DFT results

1. Nb2Mn3Pt (space group R-3m), gold incorporated on the platinum sublattice (Au_{Pt}), 1 out of 4: r2SCAN meta-GGA substitution energy 1.50 eV
2. Sc10Ge4N3 (space group I4/mmm), sulfur incorporated on the nitrogen sublattice (S_{N}) (site 1 of 2), 1 out of 6: DFT (PBEsol) substitution energy 2.71 eV